Task: estimate the MS-B86bl result for BaCaLi2Zn2 [No. 164].
Answer: E_form -0.07 eV/atom

Q: What does LDA give for CdSiSb2 [I-42d]?
A: The E_form is 0.08 eV/atom.

Q: What does HSE06 give for Cu2NiPt [No. 123]?
A: The E_form is -0.06 eV/atom.

Task: estimate the r2SCAN result for HgTl2SnBr4 [No. 12] (remark: doubtful: it includes the strain energy of another functional's geometry).
Answer: E_form -0.87 eV/atom

Task: estimate the SevenNet-0 (machine-learned potential) result for Hf2N [No. 166].
Answer: E_form -1.35 eV/atom

Q: What does HSE06 give for V5RuSi2 [No. 115]?
A: The E_form is -0.71 eV/atom.

Q: What does TM give for KTlZn2F6 [Fm-3m]?
A: The E_form is -2.42 eV/atom.

Q: What does LDA give for α-AlAsO4?
A: The E_form is -2.11 eV/atom.
When it is measured, the formation enthalpy is -1431.1 kJ/mol (298.15 K).